First-principles data

1. GaN(10-10) surface without adsorbates, reaction NH3(g) → NH2* + H* (dissociative adsorption; NH2 goes to the Sc atom and H to the N atom) at two bonded surface atoms (bare Sc and bare N), in-plane supercell area 1.32 nm²: r²SCAN+rVV10 length of the new N-Sc bond in the product 2.00 Å, length of the new H-N bond in the product 1.02 Å